Calculated properties

r2SCAN+rVV10 run on amorphous 53.8Al2O3–46.2SrO (mol%) (remark: a learned potential made the glass) finished: harmonic specific heat at 100 K = 0.235 J g⁻¹ K⁻¹, harmonic specific heat at 150 K = 0.361 J g⁻¹ K⁻¹, harmonic specific heat at 200 K = 0.465 J g⁻¹ K⁻¹, harmonic specific heat at 250 K = 0.547 J g⁻¹ K⁻¹, harmonic specific heat at 300 K = 0.612 J g⁻¹ K⁻¹, harmonic specific heat at 400 K = 0.700 J g⁻¹ K⁻¹
r2SCAN+rVV10 run on amorphous 49.5Al2O3–37.4B2O3–13.1SiO2 (mol%) (remark: a learned potential made the glass) finished: harmonic specific heat at 100 K = 0.263 J g⁻¹ K⁻¹, harmonic specific heat at 150 K = 0.432 J g⁻¹ K⁻¹, harmonic specific heat at 200 K = 0.582 J g⁻¹ K⁻¹, harmonic specific heat at 250 K = 0.710 J g⁻¹ K⁻¹, harmonic specific heat at 300 K = 0.816 J g⁻¹ K⁻¹, harmonic specific heat at 400 K = 0.976 J g⁻¹ K⁻¹
r2SCAN+rVV10 run on amorphous Ge19Te47Se34 (remark: a learned potential made the glass) finished: harmonic specific heat at 100 K = 0.188 J g⁻¹ K⁻¹, harmonic specific heat at 150 K = 0.215 J g⁻¹ K⁻¹, harmonic specific heat at 200 K = 0.228 J g⁻¹ K⁻¹, harmonic specific heat at 250 K = 0.234 J g⁻¹ K⁻¹, harmonic specific heat at 300 K = 0.238 J g⁻¹ K⁻¹, harmonic specific heat at 400 K = 0.242 J g⁻¹ K⁻¹
r2SCAN run on amorphous Co57Ni27B16 (remark: a learned potential made the glass; some cells are partly ordered) finished: harmonic specific heat at 500 K = 0.464 J g⁻¹ K⁻¹, harmonic specific heat at 600 K = 0.471 J g⁻¹ K⁻¹
r2SCAN+rVV10 run on amorphous Si64C20H8N8 at 2.580 g/cm³ (remark: a learned potential made the glass) finished: harmonic specific heat at 100 K = 0.229 J g⁻¹ K⁻¹, harmonic specific heat at 150 K = 0.399 J g⁻¹ K⁻¹, harmonic specific heat at 200 K = 0.544 J g⁻¹ K⁻¹, harmonic specific heat at 250 K = 0.660 J g⁻¹ K⁻¹, harmonic specific heat at 300 K = 0.751 J g⁻¹ K⁻¹, harmonic specific heat at 400 K = 0.875 J g⁻¹ K⁻¹
r2SCAN run on amorphous W64N36 (remark: a learned potential made the glass) finished: harmonic specific heat at 500 K = 0.188 J g⁻¹ K⁻¹, harmonic specific heat at 600 K = 0.192 J g⁻¹ K⁻¹
r2SCAN+rVV10 run on amorphous Sb19Te47S34 (remark: a learned potential made the glass) finished: harmonic specific heat at 100 K = 0.194 J g⁻¹ K⁻¹, harmonic specific heat at 150 K = 0.224 J g⁻¹ K⁻¹, harmonic specific heat at 200 K = 0.240 J g⁻¹ K⁻¹, harmonic specific heat at 250 K = 0.248 J g⁻¹ K⁻¹, harmonic specific heat at 300 K = 0.253 J g⁻¹ K⁻¹, harmonic specific heat at 400 K = 0.258 J g⁻¹ K⁻¹
r2SCAN+rVV10 run on amorphous 58.7In2O3-41.3SnO2 (mol%) (remark: a learned potential made the glass) finished: harmonic specific heat at 500 K = 0.419 J g⁻¹ K⁻¹, harmonic specific heat at 600 K = 0.431 J g⁻¹ K⁻¹
r2SCAN+rVV10 run on amorphous 50MgO–50SiO2 (mol%) (remark: a learned potential made the glass) finished: harmonic specific heat at 500 K = 1.02 J g⁻¹ K⁻¹, harmonic specific heat at 600 K = 1.08 J g⁻¹ K⁻¹
r2SCAN+rVV10 run on amorphous 94SiO2–6CaO (mol%) (remark: a learned potential made the glass) finished: harmonic specific heat at 100 K = 0.263 J g⁻¹ K⁻¹, harmonic specific heat at 150 K = 0.412 J g⁻¹ K⁻¹, harmonic specific heat at 200 K = 0.538 J g⁻¹ K⁻¹, harmonic specific heat at 250 K = 0.643 J g⁻¹ K⁻¹, harmonic specific heat at 300 K = 0.732 J g⁻¹ K⁻¹, harmonic specific heat at 400 K = 0.868 J g⁻¹ K⁻¹
r2SCAN run on amorphous Co55Fe25B10Ti10 (remark: a learned potential made the glass) finished: harmonic specific heat at 500 K = 0.458 J g⁻¹ K⁻¹, harmonic specific heat at 600 K = 0.464 J g⁻¹ K⁻¹
r2SCAN+rVV10 run on amorphous Si51Al34La15 oxynitride with 39% N (remark: a learned potential made the glass) finished: harmonic specific heat at 100 K = 0.191 J g⁻¹ K⁻¹, harmonic specific heat at 150 K = 0.312 J g⁻¹ K⁻¹, harmonic specific heat at 200 K = 0.418 J g⁻¹ K⁻¹, harmonic specific heat at 250 K = 0.506 J g⁻¹ K⁻¹, harmonic specific heat at 300 K = 0.579 J g⁻¹ K⁻¹, harmonic specific heat at 400 K = 0.683 J g⁻¹ K⁻¹
r2SCAN+rVV10 run on amorphous 36.6Al2O3–26La2O3–37.4HfO2 (mol%) (remark: a learned potential made the glass) finished: harmonic specific heat at 500 K = 0.464 J g⁻¹ K⁻¹, harmonic specific heat at 600 K = 0.481 J g⁻¹ K⁻¹
r2SCAN+rVV10 run on amorphous 38.9Al2O3–61.1SiO2 (mol%) (remark: a learned potential made the glass) finished: harmonic specific heat at 100 K = 0.247 J g⁻¹ K⁻¹, harmonic specific heat at 150 K = 0.410 J g⁻¹ K⁻¹, harmonic specific heat at 200 K = 0.551 J g⁻¹ K⁻¹, harmonic specific heat at 250 K = 0.668 J g⁻¹ K⁻¹, harmonic specific heat at 300 K = 0.764 J g⁻¹ K⁻¹, harmonic specific heat at 400 K = 0.903 J g⁻¹ K⁻¹
r2SCAN+rVV10 run on amorphous Si65Na30B5 oxide (remark: a learned potential made the glass) finished: harmonic specific heat at 500 K = 1.01 J g⁻¹ K⁻¹, harmonic specific heat at 600 K = 1.07 J g⁻¹ K⁻¹
r2SCAN+rVV10 run on amorphous 80.2In2O3–19.8SiO2 (mol%) (remark: a learned potential made the glass) finished: harmonic specific heat at 100 K = 0.171 J g⁻¹ K⁻¹, harmonic specific heat at 150 K = 0.247 J g⁻¹ K⁻¹, harmonic specific heat at 200 K = 0.304 J g⁻¹ K⁻¹, harmonic specific heat at 250 K = 0.346 J g⁻¹ K⁻¹, harmonic specific heat at 300 K = 0.377 J g⁻¹ K⁻¹, harmonic specific heat at 400 K = 0.416 J g⁻¹ K⁻¹
r2SCAN+rVV10 run on amorphous 56SiO2–36GeO2–8CaO (mol%) (remark: a learned potential made the glass) finished: harmonic specific heat at 100 K = 0.244 J g⁻¹ K⁻¹, harmonic specific heat at 150 K = 0.368 J g⁻¹ K⁻¹, harmonic specific heat at 200 K = 0.469 J g⁻¹ K⁻¹, harmonic specific heat at 250 K = 0.551 J g⁻¹ K⁻¹, harmonic specific heat at 300 K = 0.618 J g⁻¹ K⁻¹, harmonic specific heat at 400 K = 0.718 J g⁻¹ K⁻¹
r2SCAN+rVV10 run on amorphous 43.8TiO2–37.9HfO2–18.3Al2O3 (mol%) (remark: a learned potential made the glass) finished: harmonic specific heat at 100 K = 0.159 J g⁻¹ K⁻¹, harmonic specific heat at 150 K = 0.257 J g⁻¹ K⁻¹, harmonic specific heat at 200 K = 0.338 J g⁻¹ K⁻¹, harmonic specific heat at 250 K = 0.402 J g⁻¹ K⁻¹, harmonic specific heat at 300 K = 0.449 J g⁻¹ K⁻¹, harmonic specific heat at 400 K = 0.512 J g⁻¹ K⁻¹
r2SCAN+rVV10 run on amorphous Ge42Sb23Se35 (remark: a learned potential made the glass) finished: harmonic specific heat at 500 K = 0.285 J g⁻¹ K⁻¹, harmonic specific heat at 600 K = 0.286 J g⁻¹ K⁻¹
r2SCAN+rVV10 run on amorphous Si0.56Al0.35Zr0.09O1.029N0.53 (remark: a learned potential made the glass) finished: harmonic specific heat at 500 K = 0.894 J g⁻¹ K⁻¹, harmonic specific heat at 600 K = 0.950 J g⁻¹ K⁻¹
r2SCAN+rVV10 run on amorphous 72.6ZrO2–20.4Al2O3–7Nb2O5 (mol%) (remark: a learned potential made the glass) finished: harmonic specific heat at 100 K = 0.182 J g⁻¹ K⁻¹, harmonic specific heat at 150 K = 0.297 J g⁻¹ K⁻¹, harmonic specific heat at 200 K = 0.390 J g⁻¹ K⁻¹, harmonic specific heat at 250 K = 0.462 J g⁻¹ K⁻¹, harmonic specific heat at 300 K = 0.515 J g⁻¹ K⁻¹, harmonic specific heat at 400 K = 0.585 J g⁻¹ K⁻¹
r2SCAN run on amorphous Co76Cr12P12 (remark: a learned potential made the glass) finished: harmonic specific heat at 500 K = 0.440 J g⁻¹ K⁻¹, harmonic specific heat at 600 K = 0.445 J g⁻¹ K⁻¹
r2SCAN+rVV10 run on amorphous Hf0.85Si0.15O1.405N0.396 (remark: a learned potential made the glass) finished: harmonic specific heat at 100 K = 0.117 J g⁻¹ K⁻¹, harmonic specific heat at 150 K = 0.172 J g⁻¹ K⁻¹, harmonic specific heat at 200 K = 0.217 J g⁻¹ K⁻¹, harmonic specific heat at 250 K = 0.251 J g⁻¹ K⁻¹, harmonic specific heat at 300 K = 0.278 J g⁻¹ K⁻¹, harmonic specific heat at 400 K = 0.312 J g⁻¹ K⁻¹
r2SCAN+rVV10 run on amorphous 38.3Y2O3–43.8HfO2–18Ta2O5 (mol%) (remark: a learned potential made the glass) finished: harmonic specific heat at 100 K = 0.143 J g⁻¹ K⁻¹, harmonic specific heat at 150 K = 0.214 J g⁻¹ K⁻¹, harmonic specific heat at 200 K = 0.267 J g⁻¹ K⁻¹, harmonic specific heat at 250 K = 0.306 J g⁻¹ K⁻¹, harmonic specific heat at 300 K = 0.334 J g⁻¹ K⁻¹, harmonic specific heat at 400 K = 0.370 J g⁻¹ K⁻¹